Simulation summary

Task: estimate the HSEsol result for β-manganese(II) sulfide.
Answer: largest atomic moment 4.24 μB, magnetisation 0.00 T and lead of parallel spins over the best other order -141 meV per magnetic atom
In the lab, it shows an ordered moment of 5 μB (β, for Mn, 4.7 K).

Task: estimate the r²SCAN result for Bi2WO6 [Pca21].
Answer: theoretical band gap 2.50 eV